Simulation summary

Q: What does r2SCAN give for Sn diffusion along the Σ3 (111)[1-10] symmetric tilt grain boundary in bcc Mo (remark: this method missed its lab check)?
A: The migration energy of the Sn–vacancy pair on Mo sites along [1-10] is 1.03 eV, the migration energy of the Sn–vacancy pair on Mo sites along [11-2] is 1.03 eV, the E_m(Sn_i) along [1-10], interstitial or interstitialcy is 1.93 eV and the E_m(Sn_i) along [11-2], interstitial or interstitialcy is 1.93 eV.